First-principles data

We ran PBE on O at the N position (ON) (4-fold site) in AlB2N3 (space group Imm2) (1/15 substitution) and found that its unit-cell parameter a is 2.710 Å, its b-axis length is 8.253 Å, its lattice constant c is 3.950 Å, its average bond length at the dopant site (2 nearest neighbors) is 1.743 Å and its change in average atomic volume is 0.011 %.
We ran PBEsol on a neutral Al-on-In antisite (AlIn) in ScInAlN3 (space group P3m1) (24-atom cell, chemical potentials of the pure elements) and found that its energy of formation is -2.52 eV.
We ran AM05 on Zn4Se3O (space group P-43m) and found that its volume per atom is 19.3 Å³/atom.
When In at the Hg position (InHg) in CdHgSe2 (space group P3m1) (11.1% In-doped) is calculated with PBEsol, the unit-cell parameter a is 4.346 Å, the lattice constant c is 7.059 Å, the average bond length at the dopant site (4 nearest neighbors) is 2.635 Å and the change in average atomic volume is 0.730 %.
We ran r²SCAN+D3(BJ) on a sheet of beta-zirconium nitride chloride (layer number N = 1) and found that its electron effective mass is 0.54 m_e.
We ran PBEsol on Sr substituting for Ce in CeLaH4 (space group R-3m) (14.3% Sr) and found that its unit-cell parameter a is 3.895 Å, its lattice constant c is 19.11 Å, its average bond length at the dopant site (8 nearest neighbors) is 2.483 Å and its change in average atomic volume is 1.359 %.
When a neutral Bi-on-Mn antisite (BiMn) (site 1 of 2) in MnBi2Se4 (space group P-1) (simulation box of 28 atoms) is calculated with r2SCAN (remark: not the ground state; doubtful: the moment doesn't fit the electron count, so bands are partly filled on this k-mesh), the calculated max. energy gap near E_F is 0.637 eV and the calculated HOMO-LUMO gap is 0.000 eV.
When SnSiGe2 (space group Cm) is calculated with r2SCAN, the volume per atom is 24.7 Å³/atom.